Calculated properties

formula; symmetry; case; theory; largest displacement of a host atom [Å]
Mg₃Pt₃Al₂; P6₃/mcm; neutral Pt interstitial (Ptᵢ), calculated in a cell of 32 atoms; DFT-r2SCAN; 0.217